At the GGA-PBEsol level, rhombohedral NiPtF₆ [R3̄, #148] shows a magnetic moment of 0.25 μB per atom. In experiments on it, the saturation moment per atom is 0.136 μB (LiSbF6 type, 4.2 K, magnetization vs 1/H).
According to r2SCAN+rVV10, hexagonal VCo₇ [P6̄m2, #187] (remark: doubtful) has a magnetic moment of 1.11 μB per atom.
According to DFT-LDA, CrTe3Se8 [P-3m1] has a magnetic moment of 0.17 μB per atom.
At the HSE level, hexagonal Pu₂Ir [P6̄2m, #189] shows a magnetic moment of 3.71 μB per atom.
At the r²SCAN level, trigonal Nb₃Co₈Pt [P3m1, #156] (pressurized to 6 GPa) shows a magnetic moment of 1.07 μB per atom.
According to GGA-PBEsol, PdNi7 [P-6m2] has a magnetic moment of 0.60 μB per atom.
At the r²SCAN level, InMnGaCl6 [P312] (spins ferromagnetic) shows a magnetic moment of 0.56 μB per atom.
At the PBEsol+SOC level, rhombohedral RbNdS₂ [R3̄m, #166] (+4.5% [0001]/[112̄0] shear strain) shows a magnetic moment of 0.74 μB per atom.